Calculated properties

## the gas-phase reaction Ru(dmpd)2 + NH3 → Ru(dmpd)(NH2) + Hdmpd, dmpd: 2,4-dimethylpentadienyl
transition-state theory on r2SCAN-D4//PBE0-D3(BJ) results
remark: not checked against measurements; the saddle lies below the separated products; the barrier from the reactants' complex may be much higher
log10 of the rate per molecule in s⁻¹ under 100 Pa of the co-reactant (200 °C): -6.6
log10 of the rate per molecule in s⁻¹ under 100 Pa of the co-reactant (300 °C): -3.6
log10 of the rate per molecule in s⁻¹ under 100 Pa of the co-reactant (400 °C): -1.5

## gas-phase reaction TiBr4 + H2 → TiHBr3 + HBr
transition-state theory on PBE0-D3(BJ) results
remark: not checked against measurements; the saddle lies below the separated products
log10 of the rate per molecule in s⁻¹ under 100 Pa of the co-reactant (200 °C): -13.3
log10 of the rate per molecule in s⁻¹ under 100 Pa of the co-reactant (300 °C): -10.1
log10 of the rate per molecule in s⁻¹ under 100 Pa of the co-reactant (400 °C): -7.9

## gas-phase reaction WO2I2 + H2 → WO2HI + HI
transition-state theory on ωB97M-V//PBE0-D3(BJ) results
remark: not checked against measurements
log10 of the rate per molecule in s⁻¹ under 100 Pa of the co-reactant (200 °C): -12.1
log10 of the rate per molecule in s⁻¹ under 100 Pa of the co-reactant (300 °C): -9.3
log10 of the rate per molecule in s⁻¹ under 100 Pa of the co-reactant (400 °C): -7.3

## the gas-phase reaction BaCp2 + H2O → BaCp(OH) + CpH
transition-state theory on PBE0-D3(BJ) results
remark: not checked against measurements; the saddle lies below the separated products; the barrier from the reactants' complex may be much higher
log10 of the rate per molecule in s⁻¹ under 100 Pa of the co-reactant (200 °C): 0.0
log10 of the rate per molecule in s⁻¹ under 100 Pa of the co-reactant (300 °C): 0.5
log10 of the rate per molecule in s⁻¹ under 100 Pa of the co-reactant (400 °C): 0.8

## gas-phase reaction B(OMe)3 + NH3 → B(NH2)(OMe)2 + MeOH
transition-state theory on PBE0-D3(BJ) results
remark: not checked against measurements; the barrier from the reactants' complex may be much higher
log10 of the rate per molecule in s⁻¹ under 100 Pa of the co-reactant (200 °C): -8.2
log10 of the rate per molecule in s⁻¹ under 100 Pa of the co-reactant (300 °C): -6.3
log10 of the rate per molecule in s⁻¹ under 100 Pa of the co-reactant (400 °C): -4.9

## gas-phase reaction Al(iPr-amd)3 + H2O → Al(OH)(iPr-amd)2 + HiPr-amd, iPr-amd: N,N'-diisopropylacetamidinato
transition-state theory on PBE0-D3(BJ) results
remark: not checked against measurements; the barrier from the reactants' complex may be much higher
log10 of the rate per molecule in s⁻¹ under 100 Pa of the co-reactant (200 °C): -3.5
log10 of the rate per molecule in s⁻¹ under 100 Pa of the co-reactant (300 °C): -2.6
log10 of the rate per molecule in s⁻¹ under 100 Pa of the co-reactant (400 °C): -1.9

## gas-phase reaction SiMeCl3 + HF → SiFCl3 + CH4
transition-state theory on CCSD(T)//PBE0-D3(BJ) results
remark: not checked against measurements; the barrier from the reactants' complex may be much higher
log10 of the rate per molecule in s⁻¹ under 100 Pa of the co-reactant (200 °C): -17.6
log10 of the rate per molecule in s⁻¹ under 100 Pa of the co-reactant (300 °C): -14.1
log10 of the rate per molecule in s⁻¹ under 100 Pa of the co-reactant (400 °C): -11.6

## gas-phase reaction Sc(OiPr)3 + NH3 → Sc(NH2)(OiPr)2 + iPrOH
transition-state theory on ωB97M-V//PBE0-D3(BJ) results
remark: not checked against measurements; the saddle lies below the separated products; the reactants first form a complex; the barrier from the reactants' complex may be much higher
log10 of the rate per molecule in s⁻¹ under 100 Pa of the co-reactant (200 °C): 0.2
log10 of the rate per molecule in s⁻¹ under 100 Pa of the co-reactant (300 °C): 1.7
log10 of the rate per molecule in s⁻¹ under 100 Pa of the co-reactant (400 °C): 2.7

## the gas-phase reaction Sn(OEt)4 + H2S → Sn(OEt)3(SH) + EtOH
transition-state theory on PBE0-D3(BJ) results
remark: not checked against measurements; the barrier from the reactants' complex may be much higher
log10 of the rate per molecule in s⁻¹ under 100 Pa of the co-reactant (200 °C): 2.5
log10 of the rate per molecule in s⁻¹ under 100 Pa of the co-reactant (300 °C): 2.5
log10 of the rate per molecule in s⁻¹ under 100 Pa of the co-reactant (400 °C): 2.4

## gas-phase reaction V(NEtMe)4 + HF → VF(NEtMe)3 + HNEtMe
transition-state theory on r2SCAN-D4//PBE0-D3(BJ) results
remark: not checked against measurements; the reactants first form a complex; the barrier from the reactants' complex may be much higher
log10 of the rate per molecule in s⁻¹ under 100 Pa of the co-reactant (200 °C): 6.3
log10 of the rate per molecule in s⁻¹ under 100 Pa of the co-reactant (300 °C): 5.5
log10 of the rate per molecule in s⁻¹ under 100 Pa of the co-reactant (400 °C): 5.0

## gas-phase reaction Pt(MeCp)Me3 + H2O → PtMe3(OH) + MeCpH
transition-state theory on PBE0-D3(BJ) results
remark: not checked against measurements; the saddle lies below the separated products; a structure keeps a stray imaginary mode; the barrier from the reactants' complex may be much higher
log10 of the rate per molecule in s⁻¹ under 100 Pa of the co-reactant (200 °C): -8.9
log10 of the rate per molecule in s⁻¹ under 100 Pa of the co-reactant (300 °C): -6.3
log10 of the rate per molecule in s⁻¹ under 100 Pa of the co-reactant (400 °C): -5.0

## the gas-phase reaction WOCl4 + H2 → W(O)HCl3 + HCl
transition-state theory on r2SCAN-D4//PBE0-D3(BJ) results
remark: not checked against measurements
log10 of the rate per molecule in s⁻¹ under 100 Pa of the co-reactant (200 °C): -12.0
log10 of the rate per molecule in s⁻¹ under 100 Pa of the co-reactant (300 °C): -9.2
log10 of the rate per molecule in s⁻¹ under 100 Pa of the co-reactant (400 °C): -7.2

## gas-phase reaction Mn(MeCp)(CO)3 + HF → MnF(CO)3 + MeCpH
transition-state theory on r2SCAN-D4//PBE0-D3(BJ) results
remark: not checked against measurements; the saddle lies below the separated products; the barrier from the reactants' complex may be much higher
log10 of the rate per molecule in s⁻¹ under 100 Pa of the co-reactant (200 °C): -12.1
log10 of the rate per molecule in s⁻¹ under 100 Pa of the co-reactant (300 °C): -9.4
log10 of the rate per molecule in s⁻¹ under 100 Pa of the co-reactant (400 °C): -7.6

## the gas-phase reaction SiH2(NEt2)2 + HF → SiH2F(NEt2) + HNEt2
transition-state theory on ωB97M(2)//PBE0-D3(BJ) results
remark: not checked against measurements; the barrier from the reactants' complex may be much higher
log10 of the rate per molecule in s⁻¹ under 100 Pa of the co-reactant (200 °C): 0.9
log10 of the rate per molecule in s⁻¹ under 100 Pa of the co-reactant (300 °C): 1.1
log10 of the rate per molecule in s⁻¹ under 100 Pa of the co-reactant (400 °C): 1.2

## gas-phase reaction Sn(iPr)(NMe2)3 + HF → SnF(NMe2)3 + C3H8
transition-state theory on CCSD(T)//PBE0-D3(BJ) results
remark: not checked against measurements; the barrier from the reactants' complex may be much higher
log10 of the rate per molecule in s⁻¹ under 100 Pa of the co-reactant (200 °C): -8.6
log10 of the rate per molecule in s⁻¹ under 100 Pa of the co-reactant (300 °C): -6.6
log10 of the rate per molecule in s⁻¹ under 100 Pa of the co-reactant (400 °C): -5.2

## the gas-phase reaction Mg(EtCp)2 + HF → Mg(EtCp)F + EtCpH
transition-state theory on r2SCAN-D4//PBE0-D3(BJ) results
remark: not checked against measurements; the saddle lies below the separated products; the reactants first form a complex; the barrier from the reactants' complex may be much higher
log10 of the rate per molecule in s⁻¹ under 100 Pa of the co-reactant (400 °C): 6.6

## gas-phase reaction TiCp2Cl2 + NH3 → TiCpCl2(NH2) + CpH
transition-state theory on ωB97M(2)//PBE0-D3(BJ) results
remark: not checked against measurements; the barrier from the reactants' complex may be much higher
log10 of the rate per molecule in s⁻¹ under 100 Pa of the co-reactant (200 °C): -13.3
log10 of the rate per molecule in s⁻¹ under 100 Pa of the co-reactant (300 °C): -10.4
log10 of the rate per molecule in s⁻¹ under 100 Pa of the co-reactant (400 °C): -8.4

## the gas-phase reaction SeEt2 + HF → SeEtF + C2H6
transition-state theory on ωB97M(2)//PBE0-D3(BJ) results
remark: not checked against measurements; the barrier from the reactants' complex may be much higher
log10 of the rate per molecule in s⁻¹ under 100 Pa of the co-reactant (200 °C): -30.4
log10 of the rate per molecule in s⁻¹ under 100 Pa of the co-reactant (300 °C): -24.5
log10 of the rate per molecule in s⁻¹ under 100 Pa of the co-reactant (400 °C): -20.3

## the gas-phase reaction RuCpEt(CO)2 + H2O → RuCp(OH)(CO)2 + C2H6
transition-state theory on r2SCAN-D4//PBE0-D3(BJ) results
remark: not checked against measurements; the barrier from the reactants' complex may be much higher
log10 of the rate per molecule in s⁻¹ under 100 Pa of the co-reactant (200 °C): -18.2
log10 of the rate per molecule in s⁻¹ under 100 Pa of the co-reactant (300 °C): -14.6
log10 of the rate per molecule in s⁻¹ under 100 Pa of the co-reactant (400 °C): -12.1

## gas-phase reaction TiCp2Me2 + H2 → TiCpHMe2 + CpH
transition-state theory on CCSD(T)//PBE0-D3(BJ) results
remark: not checked against measurements
log10 of the rate per molecule in s⁻¹ under 100 Pa of the co-reactant (200 °C): -19.8
log10 of the rate per molecule in s⁻¹ under 100 Pa of the co-reactant (300 °C): -15.5
log10 of the rate per molecule in s⁻¹ under 100 Pa of the co-reactant (400 °C): -12.4

## the gas-phase reaction WCl4 + H2 → WHCl3 + HCl
transition-state theory on CCSD(T)//PBE0-D3(BJ) results
remark: not checked against measurements; oxidative addition wasn't searched
log10 of the rate per molecule in s⁻¹ under 100 Pa of the co-reactant (200 °C): -8.9
log10 of the rate per molecule in s⁻¹ under 100 Pa of the co-reactant (300 °C): -6.4
log10 of the rate per molecule in s⁻¹ under 100 Pa of the co-reactant (400 °C): -4.7

## gas-phase reaction TeF2 + NH3 → TeF(NH2) + HF
transition-state theory on ωB97M(2)//PBE0-D3(BJ) results
remark: not checked against measurements; the barrier from the reactants' complex may be much higher
log10 of the rate per molecule in s⁻¹ under 100 Pa of the co-reactant (200 °C): -5.3
log10 of the rate per molecule in s⁻¹ under 100 Pa of the co-reactant (300 °C): -4.0
log10 of the rate per molecule in s⁻¹ under 100 Pa of the co-reactant (400 °C): -3.0

## gas-phase reaction Ru(iPr-amd)2 + H2O → Ru(OH)(iPr-amd) + HiPr-amd, iPr-amd: N,N'-diisopropylacetamidinato
transition-state theory on PBE0-D3(BJ) results
remark: not checked against measurements; the saddle lies below the separated products; the barrier from the reactants' complex may be much higher
log10 of the rate per molecule in s⁻¹ under 100 Pa of the co-reactant (200 °C): -1.7
log10 of the rate per molecule in s⁻¹ under 100 Pa of the co-reactant (300 °C): 0.4
log10 of the rate per molecule in s⁻¹ under 100 Pa of the co-reactant (400 °C): 1.9

## gas-phase reaction NbEt5 + NH3 → NbEt4(NH2) + C2H6
transition-state theory on ωB97M-V//PBE0-D3(BJ) results
remark: not checked against measurements; the barrier from the reactants' complex may be much higher
log10 of the rate per molecule in s⁻¹ under 100 Pa of the co-reactant (200 °C): -4.1
log10 of the rate per molecule in s⁻¹ under 100 Pa of the co-reactant (300 °C): -3.0
log10 of the rate per molecule in s⁻¹ under 100 Pa of the co-reactant (400 °C): -2.2

## gas-phase reaction SeBr2 + H2O → SeBr(OH) + HBr
transition-state theory on r2SCAN-D4//PBE0-D3(BJ) results
remark: not checked against measurements; the barrier from the reactants' complex may be much higher
log10 of the rate per molecule in s⁻¹ under 100 Pa of the co-reactant (200 °C): -5.8
log10 of the rate per molecule in s⁻¹ under 100 Pa of the co-reactant (300 °C): -4.3
log10 of the rate per molecule in s⁻¹ under 100 Pa of the co-reactant (400 °C): -3.3

## gas-phase reaction SiMe(OMe)3 + H2O → SiMe(OH)(OMe)2 + MeOH
transition-state theory on CCSD(T)//PBE0-D3(BJ) results
remark: not checked against measurements; the barrier from the reactants' complex may be much higher
log10 of the rate per molecule in s⁻¹ under 100 Pa of the co-reactant (200 °C): -10.1
log10 of the rate per molecule in s⁻¹ under 100 Pa of the co-reactant (300 °C): -8.0
log10 of the rate per molecule in s⁻¹ under 100 Pa of the co-reactant (400 °C): -6.6

## the gas-phase reaction WCp2H2 + NH3 → WCp2H(NH2) + H2
transition-state theory on ωB97M-V//PBE0-D3(BJ) results
remark: not checked against measurements; the barrier from the reactants' complex may be much higher
log10 of the rate per molecule in s⁻¹ under 100 Pa of the co-reactant (200 °C): -25.9
log10 of the rate per molecule in s⁻¹ under 100 Pa of the co-reactant (300 °C): -20.8
log10 of the rate per molecule in s⁻¹ under 100 Pa of the co-reactant (400 °C): -17.2

## gas-phase reaction AlHMe2 + HF → AlMe2F + H2
transition-state theory on ωB97M-V results
remark: not checked against measurements; the reactants first form a complex; the barrier from the reactants' complex may be much higher
log10 of the rate per molecule in s⁻¹ under 100 Pa of the co-reactant (200 °C): 7.0
log10 of the rate per molecule in s⁻¹ under 100 Pa of the co-reactant (300 °C): 6.3
log10 of the rate per molecule in s⁻¹ under 100 Pa of the co-reactant (400 °C): 5.8

## gas-phase reaction Hf(MeCp)2Me(OMe) + HF → Hf(MeCp)2F(OMe) + CH4
transition-state theory on ωB97M-V//PBE0-D3(BJ) results
remark: not checked against measurements; the barrier from the reactants' complex may be much higher
log10 of the rate per molecule in s⁻¹ under 100 Pa of the co-reactant (200 °C): 1.3
log10 of the rate per molecule in s⁻¹ under 100 Pa of the co-reactant (300 °C): 1.5
log10 of the rate per molecule in s⁻¹ under 100 Pa of the co-reactant (400 °C): 1.6

## the gas-phase reaction WCl5 + SiH4 → WHCl4 + SiH3Cl
transition-state theory on ωB97M-V//PBE0-D3(BJ) results
remark: not checked against measurements; spin-orbit coupling is treated only roughly
log10 of the rate per molecule in s⁻¹ under 100 Pa of the co-reactant (200 °C): -3.8
log10 of the rate per molecule in s⁻¹ under 100 Pa of the co-reactant (300 °C): -2.6
log10 of the rate per molecule in s⁻¹ under 100 Pa of the co-reactant (400 °C): -1.8

## gas-phase reaction Ge(NEt2)4 + H2S → Ge(NEt2)3(SH) + HNEt2
transition-state theory on ωB97M-V//PBE0-D3(BJ) results
remark: not checked against measurements; a lower saddle may have been missed; the barrier from the reactants' complex may be much higher
log10 of the rate per molecule in s⁻¹ under 100 Pa of the co-reactant (200 °C): -10.8
log10 of the rate per molecule in s⁻¹ under 100 Pa of the co-reactant (300 °C): -8.7
log10 of the rate per molecule in s⁻¹ under 100 Pa of the co-reactant (400 °C): -7.2

## gas-phase reaction Ru(EtCp)Et(CO)2 + SiH4 → Ru(EtCp)H(CO)2 + SiH3Et
transition-state theory on r2SCAN-D4//PBE0-D3(BJ) results
remark: not checked against measurements; oxidative addition wasn't searched
log10 of the rate per molecule in s⁻¹ under 100 Pa of the co-reactant (200 °C): -29.8
log10 of the rate per molecule in s⁻¹ under 100 Pa of the co-reactant (300 °C): -24.1
log10 of the rate per molecule in s⁻¹ under 100 Pa of the co-reactant (400 °C): -20.1